Calculated properties

Compound  Space group  System  Functional  Calculated VBM–CBM gap [eV]
In₂SSe₂  C2/m, No. 12  free-standing 2D crystal, 2L  HISS  2.60
double perovskite Sr₂ScSbO₆  P2₁/c, No. 14  (010) face, 5.7 Å thick film  HSE12s  4.22